DFT results

Task: estimate the DD-RSH-CAM result for In replacing Ga (site 2 of 3) in Al1 Ga5 Sb6 (Pmm2) (1 in 10).
Answer: theoretical widest gap in the density of states around EF 0.840 eV and theoretical HOMO-LUMO gap 0.840 eV

Q: What does r2SCAN meta-GGA give for Si2GeSn (Ama2)?
A: The a is 4.048 Å, the lattice constant b is 11.61 Å and the unit-cell parameter c is 8.234 Å.